LDA gives Fe2AuPdNi4 (No. 123) an orbital moment of the most magnetic element of 0.074 μB, a Poisson's ratio (Hill average) of 0.315, a longitudinal speed of sound in a polycrystal of 5.599 km/s, a transverse speed of sound in a polycrystal of 2.909 km/s and an elastic Debye temperature of 427.2 K.
PET-OMAD-S (machine-learned potential) gives Ta2MoSi2C5 (No. 156) (ordered P3m1 structure with 36% unlike-atom pairs) a shear modulus (Hill average) of 73.08 GPa, a Young's modulus (Hill average) of 196.5 GPa, an elastic constant C11 of 334.5 GPa, an elastic constant C12 of 124.4 GPa, an elastic constant C13 of 154.0 GPa and an elastic constant C33 of 373.1 GPa.
PBEsol gives WMoIr2Ru4 (Amm2) a density of states within about 0.2 eV of the Fermi level of 0.680 states/eV per atom.
PBEsol predicts that AgAlSnS4 (No. 5) has a formation energy of -0.54 eV/atom.
HSE06 gives ErAsO4 (No. 88) (in the unit cell of GdAsO4) a largest spin moment on one atom of 2.960 μB.
LDA predicts that BrI (No. 216) has a calculated band gap of 0.00 eV.
PET-OMat-S (machine-learned potential) gives HfCuPb (No. 194) an elastic constant C44 of 54.24 GPa, a Poisson's ratio (Hill average) of 0.337, a longitudinal speed of sound in a polycrystal of 3.428 km/s, a transverse speed of sound in a polycrystal of 1.699 km/s and an elastic Debye temperature of 210.9 K.
HSE06+D3 predicts that carbon disulphide (CS2) (No. 64) (under an applied pressure of 0.5 GPa) has a calculated smallest direct gap of 4.015 eV.
PBEsol predicts that RuNi6Cu (No. 123) has a density of states within about 0.2 eV of the Fermi level of 1.551 states/eV per atom, a spin polarisation near the Fermi level of -9.72 %, a shear modulus (Hill average) of 103.5 GPa, a Young's modulus (Hill average) of 270.9 GPa, an elastic constant C11 of 324.4 GPa and an elastic constant C12 of 192.9 GPa.
HSE06 gives U2Ir2Sn (No. 127) a magnetic moment of 0.84 μB/atom.
r2SCAN gives ordered BiSe0.2S0.8 (No. 71) a calculated band gap of 0.00 eV.
AM05 gives Sc4CoAg3 (No. 123) (ε_[001] = +3.6%, uniaxial) a calculated band gap of 0.00 eV.
PBEsol predicts that WPt2Co (No. 63) (under an applied pressure of 6 GPa) has a magnetic moment of 0.10 μB/atom.
HSE06 gives Sn3VSe3Te5 (No. 156) a calculated band gap of 0.00 eV.
HISS predicts that Fe3B (I-42m) (-3.6% biaxial strain in the (100) plane, other dimensions held) has a magnetic moment of 1.89 μB/atom.
PBEsol predicts that Sc8BiSbTe6 (Fmm2) (-1% uniaxial strain along [010]) has a density of states within about 0.4 eV of the Fermi level of 0.640 states/eV per atom, an energy relative to the unstrained cell of 0.338 meV/atom and a uniaxial stress, positive in tension of -0.595 GPa.
HSE06 gives HAlTeO5 (No. 15) an electron effective mass of 0.49 m_e.
AM05 predicts that TiCu3Al2 (P63/mmc) has a density of states within about 0.4 eV of the Fermi level of 0.461 states/eV per atom.
PET-OMat-S (machine-learned potential) predicts that Fe2CoAlC (No. 123) has a shear modulus (Hill average) of 129.7 GPa, a Young's modulus (Hill average) of 322.4 GPa, an elastic constant C11 of 450.7 GPa, an elastic constant C12 of 99.29 GPa, an elastic constant C13 of 92.43 GPa and an elastic constant C33 of 414.6 GPa.
PET-OMat-S (machine-learned potential) predicts that W2Zr3C5 (R-3m) has a formation energy of -0.49 eV/atom.
EAM (force field) predicts that FeNi3Pt4 (No. 139) has a shear modulus (Hill average) of 55.09 GPa, a Young's modulus (Hill average) of 152.2 GPa, an elastic constant C11 of 303.5 GPa, an elastic constant C12 of 153.0 GPa, an elastic constant C13 of 196.0 GPa and an elastic constant C33 of 227.2 GPa.
r2SCAN predicts that In5Ga2NSb6 (No. 160) has a volume of 30.5 Å³/atom.
MACE-MPA-0+D3(BJ) (machine-learned potential) predicts that In6As5Sb (No. 156) has a shear modulus (Hill average) of 18.50 GPa, a Young's modulus (Hill average) of 49.80 GPa, an elastic constant C11 of 85.70 GPa, an elastic constant C12 of 40.82 GPa, an elastic constant C13 of 35.31 GPa and an elastic constant C33 of 91.72 GPa.
HSE06+D3(BJ) gives HgGaSSe (P63mc) a calculated band gap of 0.00 eV.
r2SCAN gives Rh2Co2PtAl5 (C2/m) a density of states within about 0.2 eV of the Fermi level of 0.349 states/eV per atom.
PBEsol predicts that HfRuIn5 (No. 123) (remark: without LO-TO splitting) has a highest zone-center phonon of 218 cm-1.
MS-PBEl predicts that Ni3Sb (Pm-3m) has a density of states within about 0.2 eV of the Fermi level of 0.895 states/eV per atom and a mean Fermi velocity of 2.710 10⁵ m/s.
HISS gives La3CuZrS7 (P63) a calculated band gap of 3.21 eV.
HSE06 gives HgInGa4Te8 (P-42m) (remark: doubtful: it includes the strain energy of another functional's geometry) a formation energy of -0.35 eV/atom.
HSE06 predicts that Pb3Hg5S8 (No. 156) has a calculated band gap of 0.92 eV.
MACE-MPA-0 (machine-learned potential) gives Al2SSe2 (No. 9) (ε_[001] = +1%, uniaxial) an energy relative to the unstrained cell of 0.511 meV/atom and a uniaxial stress, positive in tension of 0.661 GPa.
MACE-MPA-0 (machine-learned potential) gives Ni5Ag2Sb (No. 139) a formation energy of 0.05 eV/atom.